Simulation summary

* hafnium zirconate (HfZrO4) (Cmmm), substitutional As on the O site (As_O), Wyckoff site 4g with 1 Hf and 2 Zr neighbors at an average distance of 2.10 Å: HSE distance from the As atom to its nearest neighbour, O (charge +7) 1.70 Å, displacement of the As atom from the lattice site (charge +7) 1.90 Å
* cubic lanthanum sesquioxide, substitutional As on the La site (As_La), site 8a, first coordination shell 6 × O, average site–O distance 2.45 Å: r²SCAN distance from the As atom to its nearest neighbour, O (charge +2) 1.70 Å, displacement of the As atom from the lattice site (charge +2) 0.64 Å, distance from the As atom to its nearest neighbour, O (charge 0) 1.82 Å, displacement of the As atom from the lattice site (charge 0) 0.54 Å